{"formula": "Pb2Hg3S4Se", "sg": "Imm2", "xc": "MS-PBEl", "hole mass (harmonic mean over directions) [m_e]": 0.509}
{"formula": "CdZnTe2", "sg": "P-4m2", "xc": "DFT-r2SCAN", "hole mass (harmonic mean over directions) [m_e]": 0.220, "median energy of the optical transitions [eV]": 4.646}
{"formula": "α-Si3N4", "sg": "P31c", "case": "+3.6% shear strain between [0001] and [11-20]", "xc": "DFT-PBEsol", "remark": "doubtful", "hole mass (harmonic mean over directions) [m_e]": 1.352}
{"formula": "C8H4As2", "sg": "P2_1/c", "xc": "r2SCAN+D3(BJ)", "hole mass (harmonic mean over directions) [m_e]": 1.312}